Computed values

formula	case	theory	remark	result
clean TiN(100)	bis(cyclopentadienyl)dihydridomolybdenum adsorbed on a full inhibitor layer of acetylacetone (enol) (bound by Hacac → C5H7O2* + ½ H2; 3.4 per nm²), less one molecule per cell,, 1.78 nm² cell	transition-state theory on r2SCAN+rVV10	not checked against measurements; with estimated vibrations	Arrhenius activation energy E_a,des for desorption of the intact molecule, T = 250 °C 0.42 eV; log10 of the prefactor of molecular desorption in s⁻¹ at 250 °C 17.0; log10 of the rate coefficient for molecular desorption in s⁻¹ at 150 °C 12.1; log10 of the rate coefficient for molecular desorption in s⁻¹ at 250 °C 13.0
dissociative electron attachment to gas-phase CF2ClBr yielding Cl⁻ and CF2Br	-	r2SCAN-D4//ωB97X-D3(BJ)	not checked against measurements	thermochemical threshold at 0 K -0.28 eV